Within r2SCAN+rVV10, Na4SiSe4 [Pnma] is found to have a field gradient Vzz (Si) of 0.47 ×10²¹ V/m² and a field gradient's asymmetry (Si) of 0.72. BaUPO2 [Cmcm] was studied in hybrid DFT (HSE06), where its sizes of the largest moments within atomic spheres (U) equals 0.81 μB.